First-principles data

Q: What does HSE06 give for a nitrogen interstitial defect in α-Al2O3 (chemical potentials referenced to the elemental phases) (remark: a lower state may be missing; the guest may have taken a host atom's site; not checked against measurements)?
A: The formation energy with Fermi level at valence band top (charge -3) is 21.27 eV.

Task: estimate the r2SCAN with HSE06 band edges result for a titanium-on-tantalum substitution in anosovite-type Ta3N5 (Wyckoff position 4c, coordinated by 6 N at 2.08 Å on average, μ_Ti = -3.09 eV and μ_Ta = -1.68 eV referenced to the elemental phases) (remark: the defect may not keep this charge in a larger cell; not checked against measurements).
Answer: formation energy with Fermi level at valence band top (charge -2) 5.60 eV

Q: What does r2SCAN with HSE06 band edges give for a lanthanum-on-carbon substitution in 3C-SiC (at the chemical-potential limit giving the lowest formation energy, Δμ(La) = -1.03 eV, Δμ(C) = -0.01 eV (elemental references)) (remark: an unsure finite-size correction; not converged with the cell's size; not checked against measurements)?
A: The formation energy with Fermi level at valence band top (charge +5) is 7.55 eV.

Q: What does r2SCAN with HSE06 band edges give for interstitial B in ZrO2 in P42/nmc (with chemical potentials relative to the elements of 0 eV for B) (remark: a lower state may be missing; not checked against measurements)?
A: The formation energy with Fermi level at valence band top (charge +3) is -9.87 eV, the formation energy with Fermi level at valence band top (charge +1) is 0.15 eV, the formation energy with Fermi level at valence band top (charge 0) is 4.97 eV, the formation energy with Fermi level at valence band top (charge -1) is 9.43 eV and the formation energy with Fermi level in mid gap is -1.31 eV.